{"formula": "reaction SiCH3* + H* → CH4* + Si* on Si-terminated MnP-type RhSi(011) (axes b < a < c)", "xc": "RPBE//rev-vdW-DF2", "remark": "not checked against measurements", "ΔE of reaction with adsorbates at infinite separation [eV]": 0.03}
{"formula": "an O vacancy near the interface of Al2O3 on GaN(0001)", "case": "3.1 Å into the amorphous Al2O3 from interface 1, the Ga face, (0001), of GaN against Al2O3, at a site bonded to 3 Al", "xc": "DFT-HSE06", "remark": "one site in one model", "total spin magnetic moment (q = +2) [μB]": 0.00, "shortest Al-Al distance across the vacancy in charge state +2 [Å]": 3.98}